Within r2SCAN+rVV10, BaBr6LiSc [No. 163] is found to have a field gradient Vzz (Li) of 0.00 ×10²¹ V/m², a field gradient Vzz (Ba) of -1.90 ×10²¹ V/m², a field gradient's asymmetry (Ba) of 0.00, a quadrupole coupling size (Ba) of 10.9 MHz, a highest NQR line (Ba) of 5.43 MHz and a field gradient Vzz (Sc) of -0.21 ×10²¹ V/m². CuSe2Zn [No. 156] was studied in DFT (r2SCAN), where its colour CIELAB (L*) equals 32, its colour CIELAB (a*) equals 8, its colour CIELAB (b*) equals -14 and its colour CIELAB (C*) equals 16. AgAl3La2Pd4 [No. 115] was studied in DFT (r2SCAN), where its formation energy equals -0.8 eV per atom. Au3Pt2Sc3 [No. 189] was studied in DFT (r2SCAN), where its volume equals 18 Å³ per atom.